First-principles data

formula, space group, system, functional, remark, result, measured
tetragonal NbAu₂Co, "P4/mmm, #123", -, PBEsol, -, stiffness matrix element C12 206.5 GPa; stiffness matrix element C13 171.4 GPa; stiffness matrix element C33 222.8 GPa; stiffness matrix element C44 62.64 GPa; maximum local spin moment 1.157 μB; isotropic Poisson ratio (VRH) 0.406, -
cubic CrMn₂Pt, "Fm3̄m, #225", -, PBEsol, doubtful, stiffness matrix element C12 130.0 GPa; stiffness matrix element C44 106.0 GPa; maximum local spin moment 3.296 μB; isotropic Poisson ratio (VRH) 0.338, -
LiMgCoPb, F-43m, -, PBEsol, -, stiffness matrix element C12 58.97 GPa; stiffness matrix element C44 63.78 GPa; isotropic Poisson ratio (VRH) 0.257; longitudinal wave velocity of the polycrystalline aggregate 4.144 km s⁻¹; polycrystalline shear wave velocity 2.369 km s⁻¹; θ_D from elastic constants 312.2 K, -
tetragonal MnPt₂Co, "I4/mmm, #139", -, PBEsol, not the ground state, stiffness matrix element C12 176.6 GPa; stiffness matrix element C13 144.4 GPa; stiffness matrix element C33 319.4 GPa; stiffness matrix element C44 130.2 GPa; maximum local spin moment 3.173 μB; isotropic Poisson ratio (VRH) 0.277, -
hexagonal AgZn₅, "P6̄2m, #189", -, LDA, doubtful, stiffness matrix element C12 78.15 GPa, -
tetragonal Mn₃PtN, "P4̄m2, #115", -, PBEsol, -, stiffness matrix element C12 80.92 GPa; stiffness matrix element C13 105.4 GPa; stiffness matrix element C33 335.3 GPa; stiffness matrix element C44 95.27 GPa; isotropic Poisson ratio (VRH) 0.256; longitudinal wave velocity of the polycrystalline aggregate 5.380 km s⁻¹, -
cubic MnCo₂Si, "Fm3̄m, #225", on the lattice of MnRh2Si, PBEsol, -, stiffness matrix element C12 56.39 GPa; stiffness matrix element C44 71.47 GPa; maximum local spin moment 3.164 μB; isotropic Poisson ratio (VRH) 0.220; longitudinal wave velocity of the polycrystalline aggregate 5.094 km s⁻¹; polycrystalline shear wave velocity 3.052 km s⁻¹, "unstrained MnCo2Si (Heusler, Fm-3m): ordered moment = 3.57 μB (for Mn)"
rhombohedral KPrS₂, "R3̄m, #166", -, PBEsol, -, stiffness matrix element C12 23.41 GPa; stiffness matrix element C13 24.14 GPa; stiffness matrix element C33 62.87 GPa; stiffness matrix element C44 24.20 GPa; maximum local spin moment 1.977 μB; isotropic Poisson ratio (VRH) 0.247, -
rhombohedral Mn₂SbBi, "R3̄m, #166", on the lattice of Sc2SbBi, PBEsol, -, stiffness matrix element C12 17.72 GPa; stiffness matrix element C13 21.94 GPa; stiffness matrix element C33 46.15 GPa; stiffness matrix element C44 21.38 GPa; maximum local spin moment 4.114 μB; isotropic Poisson ratio (VRH) 0.267, -
quaternary Heusler CrFeCoGe, -, -, LDA, -, "stiffness matrix element C12 250.8 GPa; stiffness matrix element C44 139.0 GPa; maximum local spin moment 1.581 μB; magnetocrystalline anisotropy energy E_MCA (positive favors an easy axis) 0.000 meV per atom; volumetric magnetocrystalline anisotropy K_mc (positive for easy axis, negative for easy plane) 0.000 MJ/m³; μ_orb of the most magnetic element -0.007 μB", -
tetragonal VRuFe₂, "P4/mmm, #123", -, PBEsol, -, stiffness matrix element C12 233.9 GPa; stiffness matrix element C13 185.2 GPa; stiffness matrix element C33 317.6 GPa; stiffness matrix element C44 172.1 GPa; maximum local spin moment 1.244 μB; isotropic Poisson ratio (VRH) 0.291, -
tetragonal CuCoSe₂, "P4̄m2, #115", on the lattice of MnCoSe2, rVV10, -, stiffness matrix element C12 5.31 GPa; stiffness matrix element C13 18.31 GPa; stiffness matrix element C33 31.82 GPa; stiffness matrix element C44 7.54 GPa; maximum local spin moment 1.605 μB; isotropic Poisson ratio (VRH) 0.281, -
cubic TiTaFeNi, "F4̄3m, #216", -, r2SCAN, doubtful, stiffness matrix element C12 149.9 GPa; stiffness matrix element C44 74.84 GPa; maximum local spin moment 1.654 μB; isotropic Poisson ratio (VRH) 0.349; longitudinal wave velocity of the polycrystalline aggregate 5.025 km s⁻¹; polycrystalline shear wave velocity 2.420 km s⁻¹, -
TiCoNi2, P4/mmm, -, r2SCAN, -, stiffness matrix element C12 162.3 GPa; stiffness matrix element C13 152.1 GPa; stiffness matrix element C33 320.6 GPa; stiffness matrix element C44 146.1 GPa; maximum local spin moment 0.922 μB; isotropic Poisson ratio (VRH) 0.268, -
cubic TiTaFeRh, "F4̄3m, #216", -, r2SCAN, -, stiffness matrix element C12 159.0 GPa; stiffness matrix element C44 65.98 GPa; maximum local spin moment 1.975 μB; isotropic Poisson ratio (VRH) 0.354; longitudinal wave velocity of the polycrystalline aggregate 5.149 km s⁻¹; polycrystalline shear wave velocity 2.448 km s⁻¹, -
trigonal MnNiSb₂, "P3̄m1, #164", -, r2SCAN, not the ground state, stiffness matrix element C12 53.45 GPa; stiffness matrix element C13 59.89 GPa; stiffness matrix element C33 123.3 GPa; stiffness matrix element C44 48.24 GPa; maximum local spin moment 4.015 μB; isotropic Poisson ratio (VRH) 0.291, -
Rh2CoIn, I4/mmm, -, r2SCAN, doubtful: the cell isn't fully relaxed, stiffness matrix element C12 136.7 GPa; stiffness matrix element C13 155.4 GPa; stiffness matrix element C33 244.4 GPa; stiffness matrix element C44 94.56 GPa; maximum local spin moment 2.227 μB; isotropic Poisson ratio (VRH) 0.337, -
tetragonal FeNi₃, "I4/mmm, #139", -, PBEsol, -, stiffness matrix element C12 183.0 GPa; stiffness matrix element C13 180.2 GPa; stiffness matrix element C33 312.3 GPa; stiffness matrix element C44 147.9 GPa; maximum local spin moment 2.781 μB; isotropic Poisson ratio (VRH) 0.294, "FeNi3 (Cu3Au type (L1_2), Pm-3m): ordered moment = 2.97 μB (for Fe, 298 K, neutron diffraction and magnetization)"
Co2GaGe, Fm-3m, -, BEEF-vdW, -, stiffness matrix element C12 123.0 GPa; stiffness matrix element C44 46.04 GPa; maximum local spin moment 0.674 μB; isotropic Poisson ratio (VRH) 0.360; longitudinal wave velocity of the polycrystalline aggregate 5.052 km s⁻¹; polycrystalline shear wave velocity 2.362 km s⁻¹, -
cubic ReRuFeAl, "F4̄3m, #216", -, PBEsol, -, stiffness matrix element C12 255.6 GPa; stiffness matrix element C44 115.9 GPa; maximum local spin moment 1.465 μB; isotropic Poisson ratio (VRH) 0.415, -
Ta2FeCu, P4/mmm, -, r2SCAN, -, stiffness matrix element C12 179.2 GPa; stiffness matrix element C13 186.2 GPa; stiffness matrix element C33 250.4 GPa; stiffness matrix element C44 60.82 GPa; maximum local spin moment 1.693 μB; isotropic Poisson ratio (VRH) 0.386, -
tetragonal Ti₂FeCo, "P4/mmm, #123", -, PBEsol, -, stiffness matrix element C12 140.6 GPa; stiffness matrix element C13 146.3 GPa; stiffness matrix element C33 230.7 GPa; stiffness matrix element C44 68.31 GPa; maximum local spin moment 0.578 μB; magnetocrystalline anisotropy energy E_MCA (positive favors an easy axis) 0.002 meV per atom, -
tetragonal CoPtPd₂, "I4̄m2, #119", -, r2SCAN, -, stiffness matrix element C12 176.0 GPa; stiffness matrix element C13 167.4 GPa; stiffness matrix element C33 228.0 GPa; stiffness matrix element C44 103.5 GPa; maximum local spin moment 2.261 μB; isotropic Poisson ratio (VRH) 0.339, -
cubic Mn₃Pb, "Pm3̄m, #221", -, PBEsol, not the ground state, stiffness matrix element C12 98.03 GPa; stiffness matrix element C44 96.19 GPa; maximum local spin moment 2.394 μB; isotropic Poisson ratio (VRH) 0.316; longitudinal wave velocity of the polycrystalline aggregate 3.938 km s⁻¹; polycrystalline shear wave velocity 2.041 km s⁻¹, -